hybrid DFT (HSE06) predicts that a neutral Ti-site vacancy (V(Ti)) (site 1 of 3) in Ti5N2 (space group P-1) (supercell of 28 atoms, under nitrogen-rich conditions) (remark: doubtful: it includes the strain energy of another functional's geometry) has an energy of formation of 2.31 eV.
DFT (LDA) predicts that a neutral Al antisite on the In site (Al(In)) (site 1 of 5) in In5AlPSb5 (space group P1) (36-atom cell, μ_i = μ_i(pure element)) (remark: doubtful: it includes the strain energy of another functional's geometry) has an energy of formation of -0.21 eV.
rMS-RPBEl predicts that the neutral Si self-interstitial (Si(i)) in Y3AuAl3Si2 (space group P31m) (27-atom cell, μ_i = μ_i(pure element)) (remark: doubtful: it includes the strain energy of another functional's geometry) has an energy of formation of 3.23 eV.
hybrid DFT (HSE06) gives a neutral Fe-site vacancy (V(Fe)) (site 3 of 6) in Fe6CoPtNi4 (space group Cm) (36-atom cell, μ_i = μ_i(pure element)) (remark: doubtful: it includes the strain energy of another functional's geometry) an energy of formation of 1.14 eV.
MACE-MPA-0 (machine-learned potential) predicts that a neutral Se vacancy (site 1 of 2) in Cu2ZnSiSSe3 (space group P1) (40-atom cell, from the pure elements) has an energy of formation of 2.46 eV.
SCAN+rVV10 predicts that a neutral Hf-site vacancy (V(Hf)) (next to 4 C and 2 N) in HfZrCN (space group P4mm) (48-atom cell, μ_i = μ_i(pure element)) (remark: doubtful: it includes the strain energy of another functional's geometry) has an energy of formation of 6.01 eV.
PET-OMat-S (machine-learned potential) predicts that a neutral Hf-site vacancy (V(Hf)) (site 4 of 4) in Hf8CN7 (space group P2/m) (32-atom cell, μ_i = μ_i(pure element)) has an energy of formation of 4.52 eV.
PET-OMAD-S (machine-learned potential) gives a neutral Sb interstitial in GeSb2Se4 (space group R3m) (28-atom cell, from the pure elements) (remark: doubtful: it includes the strain energy of another functional's geometry) an energy of formation of 1.47 eV.
DFT-PBEsol gives a neutral Rb-site vacancy (V(Rb)) in CsRbAg2HfSe4 (space group P2) (36-atom cell, μ_i = μ_i(pure element)) an energy of formation of 2.91 eV.
OFR2 gives a neutral Zr-on-Pt antisite (next to 4 Mg and 4 Zr) in Mg2ZrPt3 (space group P-3m1) (36-atom cell, from the pure elements) (remark: doubtful: it includes the strain energy of another functional's geometry) an energy of formation of 2.57 eV.
SevenNet-l3i5 (machine-learned potential) gives the neutral B self-interstitial (B(i)) in NaBH3 (space group P-1) (60-atom cell, μ_i = μ_i(pure element)) an energy of formation of 1.37 eV.
hybrid DFT (HSE06) gives the neutral Sn self-interstitial (Sn(i)) in Sr2Pd3InSn4 (space group P-4m2) (30-atom cell, μ_i = μ_i(pure element)) (remark: doubtful: it includes the strain energy of another functional's geometry) an energy of formation of 0.94 eV.
DFT-PBEsol predicts that a neutral Ta-site vacancy (V(Ta)) in TiTaNbCo9 (space group P4mm) (48-atom cell, μ_i = μ_i(pure element)) has an energy of formation of 4.64 eV.
vdW-DF-cx gives a neutral Pt antisite on the Ti site (Pt(Ti)) in ordered Zr0.5Ti0.5PtSi (space group P-4m2) (48-atom cell, μ_i = μ_i(pure element)) (remark: doubtful: it includes the strain energy of another functional's geometry) an energy of formation of 4.14 eV.
DFT (r2SCAN) gives a neutral Cs vacancy (15-fold site) in Cs2SbSnH (space group P-1) (30-atom cell, from the pure elements) an energy of formation of 1.87 eV.
PET-OMat-S+D3(BJ) (machine-learned potential) predicts that a neutral Te antisite on the I site (Te(I)) in ordered GaTeBr0.5I0.5 (space group Cm) (36-atom cell, μ_i = μ_i(pure element)) has an energy of formation of 1.77 eV.
DFT (r2SCAN) predicts that a neutral Sb-on-In antisite in In2GaAl3Sb6 (space group P-4m2) (24-atom cell, from the pure elements) has an energy of formation of 1.87 eV.
r²SCAN+D4 gives a neutral In-site vacancy (V(In)) (site 1 of 2) in ordered CuIn0.75Al0.25O2 (space group C2/m) (32-atom cell, μ_i = μ_i(pure element)) (remark: doubtful: it includes the strain energy of another functional's geometry) an energy of formation of 5.75 eV.
DFT-PBEsol predicts that the neutral Sr self-interstitial (Sr(i)) in ordered Ba0.5Sr2.5Mg2 (space group P4/mmm) (40-atom cell, μ_i = μ_i(pure element)) has an energy of formation of 1.67 eV.
DFT (r2SCAN) predicts that a neutral Ag-site vacancy (V(Ag)) (site 1 of 4) in Ag3AsO4 (space group P-1) (32-atom cell, μ_i = μ_i(pure element)) has an energy of formation of 0.86 eV.
DFT-PBEsol predicts that a neutral Ta-site vacancy (V(Ta)) (4-fold site) in KTaO3 (space group C2/c) (40-atom cell, μ_i = μ_i(pure element)) has an energy of formation of 11.38 eV.
DFT-PBEsol predicts that a neutral Hg antisite on the In site (Hg(In)) in RbHg2InTe4 (space group I222) (32-atom cell, μ_i = μ_i(pure element)) has an energy of formation of 1.40 eV.
r²SCAN+rVV10 predicts that a neutral B interstitial defect (B(i)) in Mg3Y3RhPd2 (space group P31m) (27-atom cell, μ_i = μ_i(pure element)) has an energy of formation of 1.04 eV.
DFT (r2SCAN) predicts that a neutral vanadium-site vacancy (v(V)) in Ta2VRu5 (space group Pbam) (32-atom cell, μ_i = μ_i(pure element)) has an energy of formation of 3.64 eV.
PET-OMAD-S (machine-learned potential) predicts that a neutral Ru antisite on the Pt site (Ru(Pt)) in Ru2PtAg (space group Cm) (36-atom cell, μ_i = μ_i(pure element)) has an energy of formation of 0.62 eV.
rMS-RPBEl gives a neutral Ti antisite on the Si site (Ti(Si)) (site 3 of 3) in ordered TiSi0.75Ge0.25 (space group P2/m) (32-atom cell, μ_i = μ_i(pure element)) (remark: doubtful: it includes the strain energy of another functional's geometry) an energy of formation of 0.69 eV.
DFT-PBEsol predicts that a neutral In-on-Ta antisite in BaInTaO5 (space group C2/c) (32-atom cell, from the pure elements) has an energy of formation of 9.34 eV.
MS0 gives a neutral In-site vacancy (V(In)) (site 5 of 6) in In3PSb2 (space group P3m1) (36-atom cell, μ_i = μ_i(pure element)) (remark: doubtful: it includes the strain energy of another functional's geometry) an energy of formation of 2.65 eV.
rev-vdW-DF2 gives a neutral Al antisite on the La site (Al(La)) in LaAl3Ge2 (space group P6_3/mmc) (48-atom cell, μ_i = μ_i(pure element)) (remark: doubtful: it includes the strain energy of another functional's geometry) an energy of formation of 3.48 eV.
DFT (r2SCAN) gives the neutral Sr self-interstitial (Sr(i)) in ordered SrZn2In0.5Al1.5 (space group P-4m2) (30-atom cell, μ_i = μ_i(pure element)) (remark: doubtful) an energy of formation of 3.30 eV.
vdW-DF3-opt1 gives the neutral Ca self-interstitial (Ca(i)) in CaYZn10 (space group Pmmm) (24-atom cell, μ_i = μ_i(pure element)) (remark: doubtful: it includes the strain energy of another functional's geometry) an energy of formation of 2.01 eV.
MACE-MPA-0 (machine-learned potential) gives a neutral H interstitial defect (H(i)) in CuAsO4 (space group I-4) (24-atom cell, μ_i = μ_i(pure element)) an energy of formation of -2.03 eV.